* amorphous ternary oxide containing indium and zinc in a mole ratio of 1 to 2, O atom (bonded to 2 In and 2 Zn; 2.97 Å from the defect) at an O vacancy holding one H (charge +1; as H on metal; the missing O was bonded to 2 In and 2 Zn; nearest metals Zn at 2.0 Å, In at 2.1 Å, Zn at 2.1 Å, In at 2.5 Å and Zn at 2.9 Å): r²SCAN (remark: not checked against measurements; a learned potential made the glass; without the cell's charged background, about 0.2 eV higher per unit of positive charge; with the core hole its sign may differ) initial-state O 1s binding-energy shift (relative to its element's mean in the defect-free film) -0.01 eV, initial-state O 1s binding-energy shift (relative to the same atom without the defect) 0.04 eV